Simulation summary

rutile germanium dioxide(100) surface (P4_2/mnm), 6.7 Å thin film by LDA → ionization potential 8.69 eV
ReTiSi (P-62m), V(Ti)^{×} defect, 27 atoms per supercell, pure elements as reference by AM05 (remark: doubtful: it includes the strain energy of another functional's geometry) → E_form 4.97 eV
B2 MnPd (Pm-3m), (110) surface, 17.4 Å film by SevenNet-0 (machine-learned potential) (remark: not the ground state) → E_surf 1.08 J m⁻²
ordered InSe0.5S0.5 (R3m) by PET-MAD-S 1.6+D3(BJ) (machine-learned potential) → min. optical phonon freq. at Γ (imag. as negative) 20.51 cm^-1
thorium hexaboride (ThB6) (Pm-3m), (311)-oriented surface, 6.2 Å thin film by r2SCAN → density of electronic states g(E) within roughly 0.2 eV on either side of the Fermi level 0.281 states/eV per atom
indium monotelluride (InTe) (R3m), 2D slab, thickness 1 layer by PET-OMAD-S+D3(BJ) (machine-learned potential) → cleavage energy 0.51 J m⁻²
SnPbO2 (P4/nmm), N(O) defect (next to 4 Pb), 6.25% N doping, +1.6% biaxial strain in the (001) plane by PBE+D3(BJ) → calculated largest E_g near the Fermi energy 0.599 eV, calculated energy gap between occupied and unoccupied states 0.000 eV
ordered W0.5Mo0.5Si2 (Cmmm), W(Mo)^{×} defect, 36 atoms per supercell, pure elements as reference by r2SCAN (remark: doubtful: it includes the strain energy of another functional's geometry) → E_form 0.49 eV
Ca12Si3GeO4 (Pmm2) by PBEsol → formation energy from the elements -1.57 eV/atom
TiHfSrBaO6 (Pmmm) by vdW-DF-cx → m_h* (harmonic average over directions) 1.213 m_e
WTaS3Se (P3m1), neutral S-on-Ta antisite (next to 6 S), 36-atom cell by r²SCAN+D3(BJ) → mean outward relaxation of the nearest neighbours around the defect 0.125 Å, maximum host-atom displacement 0.264 Å
NiPd5(10-10) surface (P-3m1), 4.8 Å thin film by PBE → density of electronic states g(E) within roughly 0.2 eV on either side of the Fermi level 1.803 states/eV per atom, spin polarization P close to the Fermi level -29.49 %, maximum spin magnetic moment on a single atom 0.959 μB